Calculated properties

compound & space group & system & theory & electronic DOS in a window of about ±0.2 eV centered on the Fermi energy [states/eV per atom] \\
\hline
V$_{4}$CN$_{3}$ & No. 156 & -2.25% axial strain in the [11$\bar{2}$0] direction & DFT-PBEsol & 0.688 \\